Task: estimate the GFN1-xTB (tight binding) result for MnP-type NiSi (#62) (+1% biaxial strain in the (100) plane) (remark: doubtful: it relaxed to a cell whose proportions differ from the given one's by over 8%).
Answer: energy relative to the unstrained structure 1.145 meV per atom and half-trace of the in-plane stress tensor (compression negative) 0.814 GPa

Q: What does r²SCAN give for ZrPtSi (F-43m)?
A: The mass density is 9.169 g/cm³, the mean nearest-neighbour (NN) spacing is 2.644 Å, the unit-cell edge length a is 6.107 Å and the ⟨d⟩ from the Si site to its 4 NNs is 2.644 Å.

Q: What does MS-PBEl give for InGa2N2As (#44) (+1.5% biaxial strain in the (001) plane)?
A: The density of states N(E) averaged over approximately EF ± 0.2 eV is 0.127 states/eV per atom, the energy relative to the unstrained structure is 2.802 meV per atom and the half-trace of the in-plane stress tensor (compression negative) is 1.764 GPa.

Task: estimate the r²SCAN result for Sr2OsH6 (#225).
Answer: V/N 12.3 Å^3/atom